Simulation summary

(111) slab in vacuum with 5 cation layers cut from bulk rhombohedral HfO2 (space group R3), indexed on a 5.1 × 5.1 × 5.1 Å cell, with 4 H2O taken up on each face per 44 Å² cell, faces named by its polarization as cut by r2SCAN+rVV10 (remark: not checked against measurements; the film left that phase as it relaxed, and what it became depends on the search; some molecules are loosely bound and turn easily; sensitive to the arrangement of H; the k-mesh can miss a band edge) -> ionisation energy (polarization's negative face) 6.16 eV, electron affinity (polarization's positive face) 1.75 eV, electron affinity (polarization's negative face) 1.01 eV
a free-standing (11-20) film of 8 cation layers cut from hexagonal (P-3m1) La2O3, indexed on a 3.9 × 3.9 × 6.1 Å cell, with 2 HF taken up on each face per 41 Å² cell by one-shot HSE06 on r2SCAN+rVV10 orbitals and geometries (remark: not checked against measurements; sensitive to the arrangement of H; the k-mesh can miss a band edge) -> ionisation energy (mean of both faces) 5.92 eV, electron affinity (mean of both faces) 0.77 eV, calculated band gap (counting any surface states) 5.2 eV
a free-standing (101) film of 6 cation layers cut from anatase (I41/amd) TiO2, 2×1 cell, bare, doped with 1 Mg for Ti and 1 O vacancy per 39 Å² cell, dopants in the outermost cation layer by one-shot HSE06 on r2SCAN+rVV10 orbitals and geometries (remark: not checked against measurements; the k-mesh can miss a band edge) -> ionisation energy (face near the dopants) 7.85 eV, ionisation energy (far face) 8.37 eV
freestanding (001)-oriented Hf0.5Zr0.5O2 thin film 6 cation layers thick, cut from the ferroelectric orthorhombic Pca2_1 phase, polar axis c, Hf and Zr in alternate planes, 1×2 cell, with 2 × (OH⁻ added on the positive face and H⁺ added on the negative face), doped with 1 La for Hf and 1 F for O per 53 Å² cell, dopants in the outermost cation layer at the polarization's negative face by one-shot HSE06 on r2SCAN+rVV10 orbitals and geometries (remark: not checked against measurements; sensitive to the arrangement of H; the k-mesh can miss a band edge) -> ionisation energy (polarization's positive face) 7.62 eV, ionisation energy (polarization's negative face) 6.64 eV, electron affinity (polarization's positive face) 2.21 eV, electron affinity (polarization's negative face) 1.23 eV, calculated band gap (counting any surface states) 5.4 eV
freestanding GeO2 thin film with (110) surfaces and 4 cation layers derived from the orthorhombic α-PbO2-type structure (Pbcn), indexed on a 4.3 × 5.3 × 4.8 Å cell, with 2 HF taken up on each face per 33 Å² cell by r2SCAN+rVV10 (remark: not checked against measurements; sensitive to the arrangement of H; the k-mesh can miss a band edge) -> ionisation energy (mean of both faces) 8.75 eV, electron affinity (mean of both faces) 5.39 eV, calculated band gap (counting any surface states) 3.4 eV
theta-Al2O3 (001) slab model (space group C2/m, 5 cation layers, no substrate), indexed on a 11.8 × 2.9 × 5.6 Å cell, bare by one-shot HSE06 on r2SCAN+rVV10 orbitals and geometries (remark: not checked against measurements; the k-mesh can miss a band edge) -> ionisation energy (face with the higher vacuum level) 9.47 eV, electron affinity (face with the higher vacuum level) 4.80 eV, electron affinity (face with the lower vacuum level) 3.03 eV, calculated band gap (counting any surface states) 4.7 eV
unsupported (210) thin film of brookite-phase TiO2 with 4 cation layers, indexed on a 9.2 × 5.4 × 5.1 Å cell, with 4 H2O taken up on each face per 73 Å² cell by one-shot HSE06 on r2SCAN+rVV10 orbitals and geometries (remark: this method missed its lab check; sensitive to the arrangement of H; the k-mesh can miss a band edge) -> ionisation energy (from the bulk band edge, face with the higher vacuum level) 8.07 eV, ionisation energy (from the bulk band edge, face with the lower vacuum level) 7.69 eV
free-standing (001) slab of monoclinic (P21/c) HfO2 with 6 cation layers, 2×1 cell, bare, doped with 1 Zr for Hf per 53 Å² cell, dopants in the second cation layer by r2SCAN+rVV10 (remark: not checked against measurements; the k-mesh can miss a band edge) -> ionisation energy (face near the dopants) 7.38 eV, ionisation energy (far face) 7.40 eV, electron affinity (face near the dopants) 3.21 eV, electron affinity (far face) 3.23 eV, calculated band gap (counting any surface states) 4.2 eV